gaseous Si(allyl)(OMe)3⁺ (doublet, cation of: (allyl)trimethoxysilane) was studied in ωB97X-D3(BJ), where its length of the shortest bond between central Si and ligand C equals 2.027 Å, its maximum Si–C distance (central atom to ligand) equals 3.423 Å, its length of the shortest bond between central Si and ligand O equals 1.597 Å, its maximum Si–O distance (central atom to ligand) equals 1.610 Å, its minimum bond angle θ(O–Si–O) equals 112 deg and its widest O–Si–O angle equals 117 deg.